Calculated properties

r2SCAN+rVV10 predicts that a neutral vacant Ba site in InAuBa2O4 in No. 123 (32-site supercell, all Δμ = 0 relative to the elemental phases) has a defect formation energy of 7.91 eV.
DFT (PBEsol) gives Cu5Rh(110) surface in No. 123 (thickness t = 5.5 Å) (remark: doubtful) a density of states within about 0.2 eV of the Fermi level of 0.884 states/eV per atom.